Computed values

r2SCAN-D4//ωB97X-D3(BJ) gives the dissociative attachment process e + RuHF₃ → F⁻ + RuHF₂ in the gas phase (remark: not checked against measurements; a ground state's spin is unsure) a 0 K thermochemical threshold energy of 0.01 eV.
PBE0-D3(BJ) on r2SCAN+rVV10 geometries predicts that one Ar atom in Al₂SiO₅ (amorphous) (remark: not checked against measurements; a learned potential made the glass) has a median permeation activation energy E_P (5 cells, maximum along the most favorable pathway through the glass, measured from the free gas) of 2.89 eV.